DFT results

We ran DFT (LDA) on a (10-12)-oriented surface of Ti4CdN3 in P6_3/mmc, hexagonal and found that its surface energy is 2.1 J/m².

We ran DFT (r2SCAN) on the (100) surface of Zr5Hg2In in I4/mmm and found that its surface energy is 1.5 J/m².

When the (11-22) surface of Na2Pb2S3 in P-3m1 is calculated with r²SCAN+rVV10, the surface energy is 0.3 J/m².

When the (01-15) surface of SnGe7Te8 in R3m (another cut) is calculated with r²SCAN+rVV10, the surface energy is 0.4 J/m².